1. YScAl2N4 (C2/m): r2SCAN+D3(BJ)-ATM mean atomic volume 10.6 Å³/atom
2. Sn2Pb5Si (R3m): SCAN+rVV10 (remark: doubtful: it includes the strain energy of another functional's geometry) ΔH_mix relative to SnSi3 (R3m) and SnPb3 (R3m) 91.01 meV atom⁻¹
3. Sc2Pt3Al (R-3m): HSE12s+SOC calculated energy gap 0.00 eV
4. SrPbO2 (Pmc21): rVV10 ΔEf -2.10 eV per atom